First-principles data

compound, symmetry, case, method, remark, result
SrO, -, "neutral vacant O site, rock-salt, neutral charge state", RPA+ on HSE06's orbitals, this method missed its lab check, E_form vs. ½ O2(g) 6.85 eV
Nb9WO25, No. 5, -, r2SCAN+U, -, formation energy per atom -2.91 eV per atom